Calculated properties

formula  symmetry  system  theory  remark  result
Ga2Sc2Y3N7  I4/mmm, #139  in the unit cell of Y3Sc2In2N7  hybrid DFT (HSE06)  -  theoretical bandgap energy 1.14 eV
SiO2  P6_322, #182  +2.4% uniaxial deformation along [0001], cell otherwise fixed  DFT (PBEsol)  -  energy relative to the unstrained structure 6.607 meV per atom; uniaxial stress σ (positive in tension) 5.530 GPa
Rh3Ti2Y  P4/mmm, #123  -  DFT (PBEsol)  -  V/N 16.1 Å³/atom
ZrNiO3  R-3, #148  +1% biaxial strain parallel to (10-10)  hybrid DFT (HSE06)  -  V/N 11.5 Å³/atom
ordered Ga0.25Al0.75N  C2/m, #12  -  hybrid DFT (HSE06)  -  V/N 8.5 Å³/atom
CsCO3  R-3c, #167  -  DFT (r2SCAN)  -  E_f -1.44 eV per atom
ZnK4Sb2  R-3m, #166  -  rev-vdW-DF2+U  -  V/N 42.2 Å³/atom
ZnNiV4  P4/mmm, #123  -  DFT (LDA)  -  density of electronic states g(E) within roughly 0.2 eV on either side of the Fermi level 1.005 states/eV per atom
ordered CeCoSi1.5Ge1.5  C2, #5  -  SevenNet-l3i5 (machine-learned potential)  -  G_Hill 40.21 GPa; modulus of elasticity (Hill average) 107.9 GPa; max. Γ phonon freq. (computed cell) 436.8 1/cm; formation energy referenced to the I4mm phases of CeCoGe3 and CeCoSi3 3.671 meV per atom; Poisson's ratio ν_H in the Hill approximation 0.342; aggregate compressional wave velocity V_P 4.945 km/s
AuCs2Br  R3m, #160  -  DFT (PBEsol)  -  G_Hill 4.58 GPa; modulus of elasticity (Hill average) 12.09 GPa; elastic stiffness constant C11 14.74 GPa; elastic stiffness constant C12 8.54 GPa; elastic stiffness constant C13 8.66 GPa
β-Ti4Bi2O11  -  +2% biaxial strain parallel to (001)  DFT (PBEsol)  without LO-TO splitting  highest phonon wavenumber at q = 0 (without LO–TO splitting) 872 1/cm
Al2TeSe4  I4/m, #87  -  PET-OMAD-S (machine-learned potential)  without LO-TO splitting  highest phonon wavenumber at q = 0 (without LO–TO splitting) 396 1/cm
AgTmSe2  P-42_1m, #113  -  MACE-MPA-0 (machine-learned potential)  without LO-TO splitting  highest phonon wavenumber at q = 0 (without LO–TO splitting) 184 1/cm
Ga2S2Te  Cc, #9  uniaxial [100] strain of -1.5%  DFT (LDA)  -  energy relative to the unstrained structure 1.129 meV per atom; uniaxial stress σ (positive in tension) -1.006 GPa
Co2VSi3  P-4m2  -  DFT (LDA)  -  density of electronic states g(E) within roughly 0.4 eV on either side of the Fermi level 0.460 states/eV per atom
SnSrS2  Cm, #8  -  PET-OMAD-S (machine-learned potential)  -  softest optical mode frequency at q = 0 (negative if unstable) -32.16 1/cm
rock salt MgO  -  uniaxial [001] strain of -1%  DFT (PBEsol)  -  energy relative to the unstrained structure 0.767 meV per atom; uniaxial stress σ (positive in tension) -2.645 GPa
AlWNb  Imma, #74  -  PBEsol+DMFT  -  highest long-lived on-site d-electron moment in the paramagnetic (PM) phase 0.130 Bohr magnetons; maximum equal-time d-shell moment 1.743 Bohr magnetons; quasiparticle mass renormalisation 1.074
ordered Ba0.5Sr0.5Ni2  Immm, #71  -  DFT (r2SCAN)  -  V/N 20.7 Å³/atom
TiSi3C4  P-4m2, #115  -  DD-r²SCANH  -  theoretical E_g (direct) 2.236 eV
NbZrCB  P4/mmm, #123  -  PBEsol+DMFT  -  highest long-lived on-site d-electron moment in the paramagnetic (PM) phase 0.051 Bohr magnetons; maximum equal-time d-shell moment 1.645 Bohr magnetons; quasiparticle mass renormalisation 1.025
CuAuCaSi2  I-4m2, #119  -  hybrid DFT (HSE06)  -  density of electronic states g(E) within roughly 0.2 eV on either side of the Fermi level 0.252 states/eV per atom; G_Hill 49.05 GPa; modulus of elasticity (Hill average) 126.2 GPa; elastic stiffness constant C11 168.0 GPa; elastic stiffness constant C12 37.80 GPa; elastic stiffness constant C13 73.47 GPa
Ga3PN2  Cmc2_1, #36  -  DSH  -  theoretical E_g (direct) 3.103 eV
PVO4  I4_1/amd, #141  -  DFT (r2SCAN)  -  crystallographic density D_x 4.121 g cm⁻³; mean nearest-neighbour distance 1.627 angstrom; cell parameter a 6.392 angstrom; c-axis length 5.756 angstrom; average distance from the P site to its 8 nearest neighbors 2.281 angstrom